When half-Heusler SnPtMg is calculated with PBEsol+SOC, the energy of formation is -0.65 eV/atom.
When TiRb2Cl4Br2 (I4/mmm) is calculated with r²SCAN+rVV10, the energy of formation is -2.10 eV/atom.
We ran PBEsol on PdNi2Ti2 (C2/m) and found that its energy of formation is -0.44 eV/atom.
When AlGa2N2P (P3m1) is calculated with revTPSS (remark: doubtful: it includes the strain energy of another functional's geometry), the energy of formation is -0.48 eV/atom.
We ran r²SCAN+rVV10 on NiCr2 (Fmmm) and found that its energy of formation is 0.23 eV/atom.
We ran LDA on TaW5Nb2 (I4/mmm) and found that its energy of formation is -0.07 eV/atom.
When Lu2S3 (P21/m) is calculated with PBEsol+D3(BJ) (remark: doubtful: it includes the strain energy of another functional's geometry), the energy of formation is -2.09 eV/atom.
We ran PET-OMAD-S (machine-learned potential) on Cs2LiNaS2 (C2/m) and found that its energy of formation is -0.99 eV/atom.